Simulation summary

Formula & Symmetry & Case & Method & Remark & Result \\
\hline
Nb6Co5Rh & C2/m & - & MACE-MPA-0 (machine-learned potential) & - & heat of formation -0.13 eV atom⁻¹ \\
CoPt$_3$ & P4/mmm & - & PBEsol & - & frequency of the lowest Γ-point optical mode (negative values denote imaginary frequencies) 85.57 1/cm \\
CsCo2S2 & I4/mmm & - & vdW-DF-cx+SOC & - & electronic DOS in a window of about ±0.2 eV centered on the Fermi energy 0.800 states/eV per atom; maximum local spin moment 0.699 Bohr magnetons; largest single-atom μ$_{orb}$ (magnitude) 0.003 Bohr magnetons \\
Mg$_6$Ga$_5$N & R-3c & Al replacing Ga (10-fold site), 1 in every 10 substituted & SOGGA & doubtful: it includes the strain energy of another functional's geometry & substitution energy E$_{sub}$ 0.47 eV \\
TaRh3 & R-3m & (0001) surface, 4.4 Å film & r2SCAN+SOC & - & γ$_{surf}$ 2.43 J m⁻² \\
Ta$_2$TiMo$_5$ & Fmmm & - & AM05 & - & calculated energy gap 0.00 eV \\
(110) TaRh$_2$Ga surface & P4/mmm & 6.1-Å-thick slab & HISS+SOC & - & calculated energy gap 0.00 eV \\
FeSeS & P213 & - & PBEsol & - & frequency of the lowest Γ-point optical mode (negative values denote imaginary frequencies) 169.3 1/cm \\